Computed values

interstitial H in a stack of monoclinic HfO2(010) between TiN(001) electrodes with 7.5 more O per nm², 3.9 Å inside the electrode from interface 2, 9.4×10¹³ per cm² by DFT (PBEsol) (remark: one site in one model; only metastable here; only its sign was checked against measurements) → ΔΦ$_{B}$,n (> 0 when the effective work function increases) -0.03 eV